According to r²SCAN, Ga-doped polar orthorhombic Hf0.5Zr0.5O2 (Pca2₁) with Ga on 6.25% of cation sites and charge-compensating vacancies on 1.56% of O sites ((001) film, -1% epitaxial strain, one Hf15Zr15Ga2O63 SQS supercell) (remark: not checked against measurements) has a lattice constant a of 5.211 Å, a lattice constant b of 4.988 Å and a lattice constant c of 5.104 Å. According to r²SCAN, polar orthorhombic (Pca21) ZrO2 with Si on 12.5% of the cation sites, with the dopants filling adjacent cation planes in turn, normal to the polar phase's a axis (stress-free, Zr28Si4O64 cell) (remark: not checked against measurements) has a lattice constant a of 5.221 Å, a lattice constant b of 5.027 Å and a lattice constant c of 5.073 Å. At the r2SCAN+rVV10 level, La-doped rutile TiO2 with 2 La replacing Ti and 1 O vacancy per 8 formula units ((101) epilayer commensurately strained on SnO2, most stable atomic arrangement identified, sp. gr. P1, crystallographic axes of ideal rutile) (remark: not checked against measurements; the rutile cell is probably only metastable; the rutile cell is partly reconstructed; for one orientation of the dopants) shows a lattice constant a of 5.006 Å, a lattice constant b of 4.761 Å, a lattice constant c of 3.192 Å, a volume per formula unit of 37.00 Å³ and a largest deviation of a cell angle from 90° of 11.1 degrees. At the DFT-LDA level, Ca-doped polar orthorhombic HfO2 (Pca2₁) with Ca on 3.12% of cation sites and charge-compensating vacancies on 1.56% of O sites ((111) film, -1% epitaxial strain, one Hf31CaO63 SQS supercell) (remark: not checked against measurements) shows a lattice constant a of 5.163 Å, a lattice constant b of 4.966 Å and a lattice constant c of 5.001 Å.